DFT results

Calculations on BaSrSe2O6 (R-3) with PBEsol yield a formation energy of -1.89 eV/atom.
With HSE06, we obtain for SrLaS2F (P4/nmm) a calculated Eg of 1.15 eV.
Calculations on PtPdNi2Si2 (platinum palladium nickel silicide) (P4mm) (-1.6% axial strain in the [001] direction) with PBEsol yield a ρλ figure of merit for c-axis transport of 31.76 10⁻¹⁶ Ω m², a strain energy of 2.692 meV/atom and an axial stress under uniaxial loading (tensile positive) of -4.384 GPa.
Calculations on La2Ni4ZnGe3 (lanthanum nickel zinc germanide) (P-4m2) with MACE-MPA-0 (machine-learned potential) yield an atomic volume of 17.4 Å^3/atom.